Simulation summary

[HISS] HfO2 in Pca21, (110) surface, 3.6 Å film: calculated band-gap energy = 6.40 eV [measured: HfO2 (phase not stated): band gap = 5.6 eV (approximate, gate dielectric)]